DFT results

low-density amorphous structure of InGaZnO4 at 4.75 grams per cubic centimetre, In atom (bonded to 6 O; 2.61 Å from the defect) at interstitial H (charge -1; as a hydroxyl; nearest metals In at 2.6 Å, Zn at 2.7 Å, In at 2.7 Å, Ga at 3.0 Å and Ga at 3.1 Å) by LAK on r²SCAN geometries (remark: such values missed their lab check, which had only other elements; a learned potential made the glass; metals trap two of the electrons, and in HSE06 such forms are almost never as stable as charge +1) → indium-115 quadrupolar coupling C_Q 272 MHz
gas-phase reaction TaI5 + SiH4 → TaHI4 + SiH3I by ωB97M(2)//PBE0-D3(BJ) (remark: not checked against measurements) → single-step enthalpy of the transition state relative to separated reactants at 298 K 67.8 kJ mol⁻¹
Si0.5Ge0.5(100)-(2×1) with one H per dimer atom, after Cl substitution of 1.6 H per nm², removal of one surface atom as SiCl(g), 1.23 nm² cell by RPBE//r²SCAN+rVV10 (remark: not checked against measurements; an upper bound; one random arrangement of the alloy) → energy cost of removal at the easiest site found, with any ligands abstracted from the surface 4.53 eV
amorphous WO3 with 4.1 OH per nm² (a model of tungsten's native oxide), reaction O-H* + MoO2Cl2 → O-MoO2Cl* + HCl at a full inhibitor layer of (dimethylamino)trimethylsilane (bound by SiMe3(NMe2) + H* → SiC3H9* + C2H7N; 2.7 per nm²), 1.46 nm² cell, gas at 10 Pa by transition-state theory on ωB97M-V//r²SCAN+rVV10 (remark: not checked against measurements; from a constrained structure, not a true saddle; one patch of a glass that a learned potential made; the products lie above the transition state; with estimated vibrations) → log₁₀ of the net reaction rate per surface site (s⁻¹) at 250 °C, side reactions ignored -9.9, log₁₀ of the net reaction rate per surface site (s⁻¹) at 400 °C, side reactions ignored -7.6, log₁₀ of the net reaction rate per surface site (s⁻¹) at 550 °C, side reactions ignored -6.3
gas-phase reaction AsH2(OEt) → AsH3 + MeCHO by ωB97M-V//PBE0-D3(BJ) (remark: not checked against measurements) → reaction enthalpy at 298 K 40.6 kJ mol⁻¹, Gibbs free energy change of the reaction at 298 K and 1 bar -7 kJ mol⁻¹, Gibbs free energy change of the reaction at 500 K and 1 bar -40 kJ mol⁻¹, Gibbs free energy change of the reaction at 700 K and 1 bar -72 kJ mol⁻¹
amorphous Al2O3 surface bearing 7.2 OH groups per nm², reaction O-H* + MoO2Cl2 → O-MoO2Cl* + HCl at a full inhibitor layer of iodoethane (bound by EtI + H* → C2H5* + HI; 4.5 per nm²), less one molecule per cell,, 1.11 nm² cell, gas at 10 Pa by transition-state theory on optB88-vdW//r²SCAN+rVV10 (remark: not checked against measurements; one patch of a glass that a learned potential made; the slab has a lower form; with estimated vibrations) → Arrhenius activation energy of the reaction from the adsorbed state at 400 °C 0.63 eV, log10 k_fwd (k_fwd in s⁻¹, adsorbed reactant) at 400 °C 8.3, lg(k_rev/s⁻¹), T = 400 °C 9.4, base-10 logarithm of the reactive sticking coefficient, 400 °C -1.7
crystalline InGaZnO4 (R3m) containing 7.7×10²⁰ cm⁻³ of substitutional Ge on 6.25% of the In positions, crystal with Ga and Zn in separate layers, periodic array of neutral dopants, at the undoped r2SCAN lattice, no spin-orbit coupling by LAK on r²SCAN geometries (remark: not checked against measurements) → number of free electrons donated by each dopant atom 1
Zn-Zr codoped zincblende AlN with 16.7% and 16.7% of the cations replaced, respectively, stress-free, one quasi-random Al32Zn8Zr8N48 cell by DFT-r2SCAN (remark: not checked against measurements) → unit-cell dimension a 4.508 Å
Mo in place of one Al atom 2.3 Å below the Al-terminated θ-CuAl2(001) surface by BEEF-vdW on rescaled rev-vdW-DF2 geometries (remark: the same calculation in rev-vdW-DF2 missed its lab check on pure metals) → substitution energy of Mo for Al relative to bulk Mo and bulk Al 0.87 eV, segregation energy relative to the equivalent site 4.7 Å below the surface (negative if this site is favored) 0.25 eV
wurtzite-structure AlN containing 8.33 at.% magnesium and 8.33 at.% hafnium relative to total cations, (0001) film at +2% biaxial strain, one quasi-random Al40Mg4Hf4N48 cell by DFT (LDA) (remark: the same calculation in r2SCAN+rVV10 missed its lab check) → kt² 22.5 %
Lu-doped anatase TiO2 with 2 Lu substituting for Ti and 1 oxygen vacancy per 12 formula units, lowest arrangement found, stress-free, space group P1, the ideal anatase cell's axes a ≤ b by r²SCAN+rVV10 (remark: this method missed its lab check) → soft-mode frequency ωs in the a direction 104 cm⁻¹, soft-mode frequency (E ∥ b) 129 cm⁻¹, c-axis soft-mode frequency 369 cm⁻¹, soft-mode fraction of the ionic dielectric constant along a 0.14, fractional soft-mode contribution to ε_ion along b 0.11, fraction of the c-axis ionic permittivity due to the soft mode 0.21
Si (space group Fd-3m), N_i at the 90° Shockley partial, Burgers vector 1/6⟨112⟩, line along ⟨110⟩, glide plane (111), core structure: glide set, with the single-period reconstruction, one defect per 15.4 Å of line by DFT-r2SCAN (remark: not checked against measurements) → (0/-1) transition level above the bulk valence band maximum for the defect at the dislocation core 0.43 eV, charge transition level ε(+1/0) in the bulk, relative to the VBM 0.24 eV, charge transition level ε(0/-1) in the bulk, relative to the VBM 0.57 eV
zirconium bromide (ZrBr3) (space group P63/mcm) by optB88-vdW//rev-vdW-DF2 (remark: not checked against measurements; has imaginary modes; open d shells are described poorly without a U) → harmonic ΔG of formation from Zr(s) + Br2(g) at 200 °C and 1 bar Br2 -1.418 eV/atom, harmonic ΔG of formation from Zr(s) + Br2(g) at 300 °C and 1 bar Br2 -1.360 eV/atom, harmonic ΔG of formation from Zr(s) + Br2(g) at 400 °C and 1 bar Br2 -1.303 eV/atom
Si4O5N2 glass, one NO molecule, at one cell's bottleneck, in a ring of 7 Si, 3 N and 4 O atoms, centred 2.13 Å from the nearest atom of the undisturbed glass, closest contact N to O 2.39 Å by r²SCAN+rVV10 (remark: not checked against measurements; a learned potential made the glass; the search can miss sites where the gas takes an electron or reacts) → permeation activation energy EP (maximum along the most favorable pathway through the glass, measured from the free gas) 1.64 eV, diffusion activation energy ED (maximum along the most favourable pathway through the glass, measured from the most stable site) 1.92 eV, ZPE correction to the permeation barrier 0.06 eV
SiHCl3 adsorbate on the clean (111) surface of iridium, coverage 0.98 per nm², reacted: split into SiCl2 (on Ir), H (on Ir) and Cl (on Ir), 1 Si-H and 1 Si-Cl bonds opened by rev-vdW-DF2 (remark: the same calculation in r2SCAN+rVV10 missed its lab check; other products may be lower) → reactive adsorption energy from the gas (negative if exothermic) -2.38 eV
gas-phase reaction NiCl2(PMe3)2 → NiCl(PMe3)2 + Cl by a collision-limit estimate on ωB97M-V//PBE0-D3(BJ) (remark: not checked against measurements; a ground state's spin is unsure) → maximum possible log10 k∞ at 200 °C, k∞ in s⁻¹ -18.0, maximum possible log10 k∞ at 300 °C, k∞ in s⁻¹ -11.7, maximum possible log10 k∞ at 400 °C, k∞ in s⁻¹ -7.3